Computed values

Q: What does r²SCAN+rVV10 with HSE06 band edges give for Fm-3m NaF(100) on I41/a CaMoO4(001)?
A: The VBO (NaF − CaMoO4) is -1.46 eV and the CBO (NaF − CaMoO4) is 2.56 eV.

Task: estimate the r²SCAN+rVV10 with HSE06 band edges result for a cubic BaF2 (111)/orthorhombic Ag2O3 (110) heterostructure.
Answer: VBO (BaF2 − Ag2O3) -1.84 eV and CBO (BaF2 − Ag2O3) 5.30 eV

Q: What does r²SCAN+rVV10 with HSE06 band edges give for P3121 AlPO4(10-10) on R-3c Cr2O3(01-12), fit 2?
A: The VBO (AlPO4 − Cr2O3) is -3.35 eV and the CBO (AlPO4 − Cr2O3) is -0.0565 eV.

Q: What does r²SCAN+rVV10 with HSE06 band edges give for a TiO2 (100) (P42/mnm)/orthorhombic BaSi2O5 (100) heterostructure?
A: The VBO (TiO2 − BaSi2O5) is -1.76 eV and the CBO (TiO2 − BaSi2O5) is -5.07 eV.

Q: What does r²SCAN+rVV10 with HSE06 band edges give for a cubic Si (100)/olivine-type Ca2GeO4 (010) heterostructure, coincidence cell 2?
A: The VBO (Si − Ca2GeO4) is 3.56 eV and the CBO (Si − Ca2GeO4) is -0.781 eV.

Task: estimate the r²SCAN+rVV10 with HSE06 band edges result for a cubic BaSnO3 (100)/monoclinic As2Se3 (010) heterostructure.
Answer: VBO (BaSnO3 − As2Se3) -1.08 eV and CBO (BaSnO3 − As2Se3) -0.459 eV

Q: What does r²SCAN+rVV10 with HSE06 band edges give for a cubic NaCl (100)/β-In2S3 (001) heterostructure?
A: The VBO (NaCl − In2S3) is -1.64 eV and the CBO (NaCl − In2S3) is 3.11 eV.

Q: What does r²SCAN+rVV10 with HSE06 band edges give for a rock-salt KF (100)/orthorhombic Rb2S3 (110) heterostructure, coincidence cell 2?
A: The VBO (KF − Rb2S3) is -3.79 eV and the CBO (KF − Rb2S3) is 2.21 eV.

Q: What does r²SCAN+rVV10 with HSE06 band edges give for I-42d ZnGeAs2(101) on P63/mmc InGaO3(11-20)?
A: The VBO (ZnGeAs2 − InGaO3) is 2.72 eV and the CBO (ZnGeAs2 − InGaO3) is 0.440 eV.

Q: What does r²SCAN+rVV10 with HSE06 band edges give for a tetragonal CuGaS2 (101)/cubic Si (110) heterostructure, coincidence cell 2?
A: The VBO (CuGaS2 − Si) is -0.619 eV and the CBO (CuGaS2 − Si) is 0.449 eV.

Task: estimate the r²SCAN+rVV10 with HSE06 band edges result for Fm-3m LiBr(100) on Pnma Bi2S3(100).
Answer: VBO (LiBr − Bi2S3) -0.837 eV and CBO (LiBr − Bi2S3) 3.67 eV

Task: estimate the r²SCAN+rVV10 with HSE06 band edges result for Fm-3m MgO(100) on F-43m CuCl(110).
Answer: VBO (MgO − CuCl) -0.380 eV and CBO (MgO − CuCl) 3.95 eV